compound; symmetry; theory; remark; result
orthorhombic RbH2I; Pmmn, No. 59; PBEsol+D3(BJ); doubtful: it includes the strain energy of another functional's geometry; formation energy -0.9 eV/atom
monoclinic Sr2ZnO2I2; C2/m, No. 12; r²SCAN+D3(BJ)-ATM; -; volume 25 Å³/atom